Simulation summary

formula & space group & case & functional & calculated bandgap [eV] \\
\hline
orthorhombic Pd$_3$Cu & Cmmm & under biaxial strain of +1.6% in the (001) plane, other dimensions fixed & GGA-PBEsol & 0.00 \\
Ga2AsBr & R3m & - & r²SCAN & 1.43 \\